First-principles data

Q: What does PBE0-D3(BJ)//ωB97X-D3(BJ) give for gaseous HfCl3(NMe2) (name: trichloro(dimethylamido)hafnium) (remark: not checked against measurements)?
A: The vertical IP is 8.97 eV, the adiabatic ionisation energy is 8.41 eV, the adiabatic electron affinity (AEA) is 0.60 eV and the E(neutral) − E(anion) at the anion's equilibrium geometry is 1.65 eV.

Q: What does ωB97M-V//ωB97X-D3(BJ) give for gaseous Ni(CO)(PMe3) (name: carbonyl(trimethylphosphine)nickel) (remark: not checked against measurements; the double hybrid and the other functionals disagree)?
A: The vertical IP is 6.18 eV and the adiabatic ionisation energy is 5.88 eV.

Q: What does CCSD(T)//ωB97X-D3(BJ) give for gaseous AuCl(C2H4) (name: chloro(ethylene)gold) (remark: not checked against measurements)?
A: The vertical IP is 9.78 eV, the adiabatic ionisation energy is 9.74 eV, the E(neutral) − E(anion) with both at the neutral equilibrium geometry is 0.05 eV, the adiabatic electron affinity (AEA) is 0.82 eV and the E(neutral) − E(anion) at the anion's equilibrium geometry is 2.18 eV.

Q: What does PBE0-D3(BJ)//ωB97X-D3(BJ) give for gaseous AsO(OH) (name: hydroxooxoarsenic) (remark: not checked against measurements)?
A: The vertical IP is 10.68 eV, the adiabatic ionisation energy is 10.42 eV, the E(neutral) − E(anion) with both at the neutral equilibrium geometry is 0.70 eV, the adiabatic electron affinity (AEA) is 0.98 eV and the E(neutral) − E(anion) at the anion's equilibrium geometry is 1.17 eV.

Q: What does B2GP-PLYP-D3(BJ)//ωB97X-D3(BJ) give for gaseous SbF4 (name: antimony tetrafluoride) (remark: not checked against measurements)?
A: The vertical IP is 11.34 eV, the adiabatic ionisation energy is 9.85 eV, the E(neutral) − E(anion) with both at the neutral equilibrium geometry is 3.66 eV, the adiabatic electron affinity (AEA) is 4.66 eV and the E(neutral) − E(anion) at the anion's equilibrium geometry is 5.40 eV.

Task: estimate the B2GP-PLYP-D3(BJ)//ωB97X-D3(BJ) result for gaseous TaCl5(CO) (name: carbonylpentachlorotantalum) (remark: not checked against measurements).
Answer: vertical IP 10.61 eV, adiabatic ionisation energy 10.03 eV, E(neutral) − E(anion) with both at the neutral equilibrium geometry 2.13 eV, adiabatic electron affinity (AEA) 2.70 eV and E(neutral) − E(anion) at the anion's equilibrium geometry 3.16 eV

Q: What does CCSD(T)//ωB97X-D3(BJ) give for gaseous SiF2(SH) (name: difluoro(sulfanyl)silicon) (remark: not checked against measurements)?
A: The vertical IP is 9.19 eV, the adiabatic ionisation energy is 7.88 eV, the E(neutral) − E(anion) with both at the neutral equilibrium geometry is 1.51 eV, the adiabatic electron affinity (AEA) is 2.34 eV and the E(neutral) − E(anion) at the anion's equilibrium geometry is 3.04 eV.

Q: What does PBE0-D3(BJ)//ωB97X-D3(BJ) give for gaseous Mo(PhEt)(CO)3 (name: tricarbonyl(ethylbenzene)molybdenum) (remark: not checked against measurements)?
A: The vertical IP is 7.41 eV, the adiabatic ionisation energy is 7.09 eV, the adiabatic electron affinity (AEA) is 0.39 eV and the E(neutral) − E(anion) at the anion's equilibrium geometry is 1.03 eV.

Q: What does r2SCAN-D4//ωB97X-D3(BJ) give for gaseous Mo(CO)(PMe3) (name: carbonyl(trimethylphosphine)molybdenum) (remark: not checked against measurements)?
A: The vertical IP is 6.06 eV, the adiabatic ionisation energy is 5.71 eV and the E(neutral) − E(anion) with both at the neutral equilibrium geometry is 0.55 eV.

Q: What does ωB97M-V//ωB97X-D3(BJ) give for gaseous AlMeI2 (name: diiodo(methyl)aluminium)?
A: The vertical IP is 9.50 eV and the adiabatic ionisation energy is 9.12 eV.

Task: estimate the r2SCAN-D4//ωB97X-D3(BJ) result for gaseous MoO(OMe) (name: methoxooxomolybdenum) (remark: not checked against measurements).
Answer: vertical IP 7.89 eV, adiabatic ionisation energy 7.75 eV, E(neutral) − E(anion) with both at the neutral equilibrium geometry 0.66 eV, adiabatic electron affinity (AEA) 0.73 eV and E(neutral) − E(anion) at the anion's equilibrium geometry 0.72 eV

Task: estimate the B2GP-PLYP-D3(BJ)//ωB97X-D3(BJ) result for gaseous Fe(C2H4)(CO)4 (name: tetracarbonyl(ethylene)iron) (remark: not checked against measurements; the double hybrid and the other functionals disagree; an electronic state is unsure).
Answer: vertical IP 9.45 eV

Task: estimate the ωB97M-V//ωB97X-D3(BJ) result for gaseous TaF5(C2H4) (name: (ethylene)pentafluorotantalum) (remark: not checked against measurements).
Answer: vertical IP 11.91 eV, E(neutral) − E(anion) with both at the neutral equilibrium geometry 0.51 eV, adiabatic electron affinity (AEA) 1.70 eV and E(neutral) − E(anion) at the anion's equilibrium geometry 2.93 eV

Q: What does r2SCAN-D4//ωB97X-D3(BJ) give for gaseous HfFCl (name: chlorofluorohafnium) (remark: not checked against measurements)?
A: The vertical IP is 7.92 eV, the adiabatic ionisation energy is 7.38 eV, the E(neutral) − E(anion) with both at the neutral equilibrium geometry is 1.02 eV, the adiabatic electron affinity (AEA) is 1.09 eV and the E(neutral) − E(anion) at the anion's equilibrium geometry is 1.28 eV.

Task: estimate the ωB97M-V//ωB97X-D3(BJ) result for gaseous PMe2(NHtBu) (name: (tert-butylamino)dimethylphosphine) (remark: not checked against measurements).
Answer: vertical IP 8.42 eV and adiabatic ionisation energy 7.22 eV

Task: estimate the r2SCAN-D4//ωB97X-D3(BJ) result for gaseous SnMe(NH2)3 (name: triamido(methyl)tin) (remark: not checked against measurements).
Answer: vertical IP 8.27 eV and adiabatic ionisation energy 7.85 eV

Q: What does B2GP-PLYP-D3(BJ)//ωB97X-D3(BJ) give for gaseous HfCl4 (name: hafnium tetrachloride) (remark: not checked against measurements)?
A: The vertical IP is 11.83 eV, the adiabatic ionisation energy is 11.41 eV, the E(neutral) − E(anion) with both at the neutral equilibrium geometry is 0.38 eV, the adiabatic electron affinity (AEA) is 1.07 eV and the E(neutral) − E(anion) at the anion's equilibrium geometry is 2.24 eV.

Task: estimate the B2GP-PLYP-D3(BJ)//ωB97X-D3(BJ) result for gaseous SnH(OMe) (name: hydrido(methoxo)tin) (remark: not checked against measurements).
Answer: vertical IP 9.01 eV, adiabatic ionisation energy 8.54 eV, E(neutral) − E(anion) with both at the neutral equilibrium geometry 0.66 eV, adiabatic electron affinity (AEA) 0.84 eV and E(neutral) − E(anion) at the anion's equilibrium geometry 0.95 eV

Q: What does r2SCAN-D4//ωB97X-D3(BJ) give for gaseous NHCl2 (name: dichloroamine) (remark: this method's mean absolute error is over its lab check's limit)?
A: The vertical IP is 10.03 eV.

Task: estimate the B2GP-PLYP-D3(BJ)//ωB97X-D3(BJ) result for gaseous SnBrI (name: bromoiodotin) (remark: not checked against measurements).
Answer: vertical IP 9.17 eV, adiabatic ionisation energy 8.99 eV and adiabatic electron affinity (AEA) 1.76 eV

Task: estimate the CCSD(T)//ωB97X-D3(BJ) result for gaseous SiHEt (name: ethylhydridosilicon) (remark: not checked against measurements).
Answer: vertical IP 8.55 eV, adiabatic ionisation energy 8.11 eV and E(neutral) − E(anion) at the anion's equilibrium geometry 0.83 eV

Q: What does CCSD(T)//ωB97X-D3(BJ) give for gaseous ScMe3 (name: trimethylscandium) (remark: not checked against measurements)?
A: The vertical IP is 8.99 eV, the adiabatic ionisation energy is 8.23 eV, the E(neutral) − E(anion) with both at the neutral equilibrium geometry is 0.44 eV, the adiabatic electron affinity (AEA) is 0.71 eV and the E(neutral) − E(anion) at the anion's equilibrium geometry is 0.84 eV.

Task: estimate the ωB97M-V//ωB97X-D3(BJ) result for gaseous TaCl2Br (name: bromodichlorotantalum) (remark: not checked against measurements; a ground state's spin is unsure).
Answer: vertical IP 7.75 eV, adiabatic ionisation energy 7.46 eV, E(neutral) − E(anion) with both at the neutral equilibrium geometry 1.39 eV and adiabatic electron affinity (AEA) 1.53 eV

Task: estimate the B2GP-PLYP-D3(BJ)//ωB97X-D3(BJ) result for gaseous GaH2(NH3) (name: amminedihydridogallium) (remark: not checked against measurements).
Answer: vertical IP 6.55 eV, adiabatic ionisation energy 5.52 eV, adiabatic electron affinity (anion is a weakly bound complex of fragments) 0.62 eV and E(neutral) − E(anion) at the optimised anion geometry (weakly bound fragments) 1.69 eV